Computed values

1. Ba₃Mo₂O₈ (space group C2, #5): r2SCAN+U volume 17 Å³/atom
2. Al₂MgO₄(110) surface (space group I4₁/amd, #141): r2SCAN meta-GGA (remark: may be polar) surface energy 1.4 J/m2; vs lab value: Al2MgO4 (spinel, Fd-3m): mean surface energy = 1.8 J/m² (surface enthalpy, derived indirectly, oxide melt solution calorimetry)
3. Be₂S₂SeZn (space group Cmc2₁, #36): HSE06 hybrid DFT net magnetic moment 0.0 μB/atom
4. Hg10GeTcSe4S8 (space group P1), (10-1) surface: r2SCAN+rVV10 surface energy 0.3 J/m2